formula	case	method	remark	ΔE_ads relative to the clean surface (positive = weaker adsorption) [eV]
adsorbed SiH₃CH₃ on Si-terminated CoSi₂(111) carrying 5.4 pre-adsorbed Co per nm²	slab cell with a surface area of 1.12 nm²	optB88-vdW//rev-vdW-DF2	the same calculation in rev-vdW-DF2 missed its lab check on clean surfaces; an adsorbed state may be short-lived; it may split as it lands; it binds differently on the clean surface	-1.41
MoO2Br2 adsorbed on Si-terminated Mo3Si(110) precovered with 17.7 Si per nm²	1.35 nm² cell	rev-vdW-DF2	this method missed its lab check on clean surfaces; the surface itself rearranges; an adsorbed state may be short-lived; it may split as it lands; the search may have missed a lower arrangement of the layer	1.09